Bi4As3Te [Pm, No. 6]
functional: r²SCAN+rVV10
formation energy per atom: 0.0 eV/atom

NiVO4 [C2/m, No. 12]
functional: r²SCAN+U
V/N: 11 Å³/atom

rock-salt CdS [Fm-3m]
functional: r²SCAN
formation energy per atom: -0.7 eV/atom
lab value: CdS (hexagonal, P63mc): formation enthalpy = -161.9 kJ/mol

Mo3Co3N [Fd-3m, No. 227]
functional: r²SCAN
maximum local moment m_max: 1.96 μB
saturation magnetization: 0.84 T
absolute spin polarisation at the Fermi level: 50 %
magnetic energy difference ΔE = E_other − E_FM (lowest-energy other order): 84 meV per magnetic atom

Heusler Fe2TiGa, neutral iron vacancy defect (VFe), at the Fe-rich extreme
functional: r²SCAN
formation energy E_f: -0.1 eV

zinc silicon nitride [Pmc21, No. 26]
functional: HSE06
V/N: 10 Å³/atom

La5AlTe4 [I4/m, No. 87]
functional: r²SCAN+rVV10
calculated density: 6.05 g/cm3
energy above the convex hull of competing phases: 16 meV atom⁻¹
cohesive energy per atom: 5.04 eV/atom
Fermi-level density of states: 0.44 per eV per atom

La6Ir3Ga [P21/m, No. 11], (10-1) slab
functional: r²SCAN
surface energy: 0.7 J/m^2

L12 LuAl3 [Pm-3m, No. 221], (111) slab
functional: r²SCAN
WF: 4.3 eV

thorium oxide sulfide [P4/nmm, No. 129]
functional: r²SCAN
formation energy per atom: -3.4 eV/atom

ZrMoN2 [P63/mmc, No. 194]
functional: r²SCAN
calculated density: 8.19 g/cm3
energy above the convex hull of competing phases: 343 meV atom⁻¹
cohesive energy per atom: 6.16 eV/atom
Fermi-level density of states: 0.26 per eV per atom

Ba3Si2As4 [C2/c]
functional: HSE06
calculated band gap: 1.3 eV

Ti3Fe2Be [P4/mmm, No. 123]
functional: r²SCAN
remark: 55% if the elements aren't told apart
fraction of the Wulff shape covered by the predominant {hkl} family: 34 %

Ti8CN2 [C2/m, No. 12]
functional: r²SCAN
formation energy per atom: -0.9 eV/atom

PrTi6Sb7O24 [P1, No. 1]
functional: HSE06
remark: or more, without spin-orbit coupling
largest principal electron effective mass (HSE06): 50 m0

Zn3BeO4 [I-42m, No. 121], (103) slab
functional: r²SCAN
surface energy: 1.5 J/m^2

Rb3OI [P63/mmc]
functional: r²SCAN+rVV10
calculated band gap: 1.1 eV

Pr2Co2Al [Immm, No. 71]
functional: r²SCAN
B_0: 70 GPa

Tb3Se4 [I-43d, No. 220], (321) slab
functional: r²SCAN+rVV10
surface energy: 0.8 J/m^2

Sc2CoZn [P4/mmm, No. 123], (110) slab
functional: r²SCAN
WF: 3.8 eV

Zn2Si2AsP3 [C2, No. 5]
functional: r²SCAN for the defects, against the other code's G0W0 band edges
p-type pinning energy E_pin(p) − E_VBM(G₀W₀): 0.25 eV
n-type doping limit below the G0W0 CBM: -0.07 eV

CaMgAg [Pnma, No. 62]
functional: r²SCAN+rVV10
V/N: 24 Å³/atom

Pd20Sb7 [R-3], (12-32) surface
functional: r²SCAN+rVV10
surface energy: 1.5 J/m^2

Zr2Fe3Al [P63/mmc, No. 194], (20-23) slab
functional: r²SCAN
surface energy: 2.3 J/m^2